## hexagonal RuNi2Cu (space group P-6m2)
r2SCAN+rVV10 results
density of states within about 0.2 eV of the Fermi energy: 0.991 states/eV per atom
average Fermi velocity: 3.451 10⁵ m/s
direction-averaged ωp: 6.167 eV
Drude ħω_p (ab-plane component): 6.270 eV
intraband plasma frequency ωp (E ∥ c): 5.954 eV
⟨ρλ⟩ (orientational average): 6.449 10⁻¹⁶ Ω m²

## trigonal Ca3Cd2 (space group P-3m1), keeping the Ca3Ag2 lattice
r2SCAN+SOC results
density of states within about 0.2 eV of the Fermi energy: 0.681 states/eV per atom

## rhombohedral Zr2VIn3 (space group R-3m), keeping the Zr2VAl3 lattice
WC results
density of states within about 0.2 eV of the Fermi energy: 0.787 states/eV per atom
spin polarization P close to the Fermi level: -3.99 %
maximum local spin moment: 0.620 Bohr magnetons

## tetragonal ZnPd2In (space group P4/mmm)
LDA results
density of states within about 0.2 eV of the Fermi energy: 0.422 states/eV per atom
average Fermi velocity: 6.646 10⁵ m/s
GH: 53.42 GPa
aggregate Young's modulus Y (VRH): 144.9 GPa
ν_VRH: 0.357
vL (polycrystal): 4.705 km/s

## monoclinic CoNi3Ag2 (space group P2/m), keeping the CoNi3Cu2 lattice
LDA results
density of states within about 0.2 eV of the Fermi energy: 1.024 states/eV per atom
spin polarization P close to the Fermi level: -67.67 %
maximum local spin moment: 1.618 Bohr magnetons

## cubic NbV4W (space group F-43m)
PBEsol results
density of states within about 0.2 eV of the Fermi energy: 0.516 states/eV per atom
GH: 83.41 GPa
aggregate Young's modulus Y (VRH): 222.8 GPa
C11: 334.3 GPa
C12: 171.8 GPa
C44: 84.90 GPa

## cubic Mn2FePb (space group F-43m)
r2SCAN results
remark: not the ground state
density of states within about 0.2 eV of the Fermi energy: 1.088 states/eV per atom
average Fermi velocity: 2.458 10⁵ m/s
spin polarization P close to the Fermi level: -72.24 %
maximum local spin moment: 3.930 Bohr magnetons

## rhombohedral titanium(I) fluoride (TiF) (space group R-3m), ε_biax = -1% in the (0001) plane
r2SCAN+D3(BJ) results
density of states within about 0.2 eV of the Fermi energy: 0.316 states/eV per atom
average Fermi velocity: 1.784 10⁵ m/s
energy difference ΔE with respect to the unstrained lattice: 2.258 meV/atom
average in-plane stress (tensile positive): -2.857 GPa

## cubic MgCu4Sn (space group F-43m)
PBEsol results
density of states within about 0.2 eV of the Fermi energy: 0.151 states/eV per atom

## NiAu2Ga (space group Pmmm)
HSE06 results
density of states within about 0.2 eV of the Fermi energy: 0.362 states/eV per atom
average Fermi velocity: 7.847 10⁵ m/s

## Y3InO (space group Pm-3m), on the lattice of Y3AlO
HISS results
density of states within about 0.2 eV of the Fermi energy: 0.505 states/eV per atom

## orthorhombic ScCoC2 (space group Amm2), keeping the YCoC2 lattice
revTPSS results
density of states within about 0.2 eV of the Fermi energy: 0.449 states/eV per atom
average Fermi velocity: 2.583 10⁵ m/s

## NiB (space group Cmcm)
PBEsol results
density of states within about 0.2 eV of the Fermi energy: 0.286 states/eV per atom
average Fermi velocity: 4.570 10⁵ m/s
GH: 118.2 GPa
aggregate Young's modulus Y (VRH): 311.3 GPa
ν_VRH: 0.317
vL (polycrystal): 7.738 km/s

## hexagonal Ti2Se (space group P63/mmc)
LDA results
density of states within about 0.2 eV of the Fermi energy: 0.574 states/eV per atom

## orthorhombic Zr2MgAl (space group Pmmm), keeping the Zr2ZnAl lattice
SCAN results
density of states within about 0.2 eV of the Fermi energy: 0.665 states/eV per atom
average Fermi velocity: 3.705 10⁵ m/s

## La6Cu3Ni (space group Amm2)
AM05 results
density of states within about 0.2 eV of the Fermi energy: 1.095 states/eV per atom

## Mn2InGe (space group P4/mmm)
SCAN+rVV10 results
remark: doubtful: it relaxed to a cell whose proportions differ from the given one's by over 8%
density of states within about 0.2 eV of the Fermi energy: 0.634 states/eV per atom
average Fermi velocity: 4.290 10⁵ m/s
spin polarization P close to the Fermi level: -38.87 %
maximum local spin moment: 3.476 Bohr magnetons

## tetragonal TiGaAl2 (space group I4/mmm), keeping the ZrGaAl2 lattice
LDA results
density of states within about 0.2 eV of the Fermi energy: 0.409 states/eV per atom
average Fermi velocity: 5.118 10⁵ m/s

## CsCl-type InLa (space group Pm-3m)
r2SCAN+D3(BJ) results
density of states within about 0.2 eV of the Fermi energy: 0.459 states/eV per atom
average Fermi velocity: 4.116 10⁵ m/s
direction-averaged ωp: 3.195 eV
⟨ρλ⟩ (orientational average): 32.57 10⁻¹⁶ Ω m²

## triclinic InAlSe2 (space group P-1), keeping the InAlS2 lattice
SCAN+rVV10 results
density of states within about 0.2 eV of the Fermi energy: 0.036 states/eV per atom

## Au2CuAl (space group P4/mmm), on the lattice of Pt2CuAl
LDA (VWN) results
density of states within about 0.2 eV of the Fermi energy: 0.280 states/eV per atom
average Fermi velocity: 10.93 10⁵ m/s

## AuAgIn3Sn (space group Pmm2), at 1.5 GPa
r2SCAN+SOC results
density of states within about 0.2 eV of the Fermi energy: 0.344 states/eV per atom

## orthorhombic Sc5SbP4 (space group Immm), keeping the Y5SbP4 lattice
r2SCAN results
density of states within about 0.2 eV of the Fermi energy: 0.119 states/eV per atom

## cubic V7Ge (space group Pm-3)
HSE06 results
density of states within about 0.2 eV of the Fermi energy: 0.565 states/eV per atom

## monoclinic Hf2Pt2ZnHg (space group C2/m), ε_biax = +1.6% in the (001) plane
PBEsol results
density of states within about 0.2 eV of the Fermi energy: 0.395 states/eV per atom
energy difference ΔE with respect to the unstrained lattice: 6.937 meV/atom
average in-plane stress (tensile positive): 3.846 GPa

## orthorhombic SiGe (space group Iba2)
PBEsol results
density of states within about 0.2 eV of the Fermi energy: 0.202 states/eV per atom

## trigonal Zr2S3Te (space group P3m1)
LAK results
density of states within about 0.2 eV of the Fermi energy: 0.201 states/eV per atom

## PtTe (space group R-3m), +1.2% uniaxial strain along [1-100]
rev-vdW-DF2 results
density of states within about 0.2 eV of the Fermi energy: 0.516 states/eV per atom
average Fermi velocity: 7.206 10⁵ m/s
energy difference ΔE with respect to the unstrained lattice: 0.914 meV/atom
σ (uniaxial, tension positive): 0.972 GPa

## ZrHfN2 (space group Pmmn)
PBEsol results
density of states within about 0.2 eV of the Fermi energy: 0.304 states/eV per atom
GH: 170.1 GPa
aggregate Young's modulus Y (VRH): 424.2 GPa
ν_VRH: 0.247
vL (polycrystal): 6.883 km/s
S-wave velocity of the polycrystalline material: 3.990 km/s

## orthorhombic Ni5Al3 (space group Cmmm)
rVV10 results
density of states within about 0.2 eV of the Fermi energy: 0.421 states/eV per atom

## monoclinic Cu3Sn4 (space group C2/m)
HSE12 results
density of states within about 0.2 eV of the Fermi energy: 0.296 states/eV per atom

## tetragonal MnCo3Ga4 (space group P4/mmm)
LDA (VWN) results
density of states within about 0.2 eV of the Fermi energy: 0.569 states/eV per atom
spin polarization P close to the Fermi level: 0.27 %
maximum local spin moment: 2.523 Bohr magnetons